First-principles data

## bare TiN(100) surface, 1-octanethiol adsorbed, 1.78 nm² periodic slab model
r²SCAN+rVV10 results
shortest distance from the molecule's S to the surface's Ti: 2.69 Å
sum of the Bader net atomic charges over the adsorbed molecule: -0.07 e